First-principles data

- Sb2SeTe2, 2D sheet, +3% uniaxial strain along a shortest lattice vector: DFT-PBE calculated minimum direct band gap 0.814 eV